Calculated properties

[CCSD(T)//ωB97X-D3(BJ)] gas-phase ion-pair formation e⁻ + WO2(NMe2) → WO2⁻ + NMe2⁺ (rearranged) + e⁻ (remark: not checked against measurements; spin-contaminated): thermochemical threshold energy at 0 K = 7.96 eV
[r²SCAN-D4//ωB97X-D3(BJ)] gas-phase dissociative electron attachment e⁻ + GaCl2(iPr-amd) → GaCl2 + iPr-amd⁻, iPr-amd: N,N'-diisopropylacetamidinato (remark: not checked against measurements): thermochemical threshold energy at 0 K = 2.27 eV
[B2GP-PLYP-D3(BJ)//ωB97X-D3(BJ)] gas-phase dissociative electron attachment e⁻ + Ti(tBu)(OMe)3 → Ti(OMe)3⁻ + tBu (remark: not checked against measurements): thermochemical threshold energy at 0 K = 2.24 eV
[CCSD(T)//ωB97X-D3(BJ)] the gas-phase ion-pair formation e⁻ + LaCl3(NHMe2) → LaCl3⁻ + HNMe2⁺ + e⁻ (remark: not checked against measurements): thermochemical threshold energy at 0 K = 8.28 eV
[CCSD(T)//ωB97X-D3(BJ)] gas-phase dissociative ionization e⁻ + CrCp(OH) → Cr(OH) + Cp⁺ + 2 e⁻ (remark: not checked against measurements): thermochemical threshold energy at 0 K = 11.96 eV
[PBE0-D3(BJ)//ωB97X-D3(BJ)] gas-phase dissociative ionization e⁻ + Cr(CO)4(NMe3) → Cr(CO)4⁺ + NMe3 + 2 e⁻ (remark: not checked against measurements; a ground state's spin is unsure): thermochemical threshold energy at 0 K = 8.39 eV
[CCSD(T)//ωB97X-D3(BJ)] the gas-phase dissociative electron attachment e⁻ + Se(tBu)2 → Se(tBu) + tBu⁻ (remark: not checked against measurements): thermochemical threshold energy at 0 K = 2.47 eV
[ωB97M-V//ωB97X-D3(BJ)] gas-phase dissociative electron attachment e⁻ + SnMe3(NiPr2) → SnMe3 + NiPr2⁻ (remark: not checked against measurements): thermochemical threshold energy at 0 K = 1.95 eV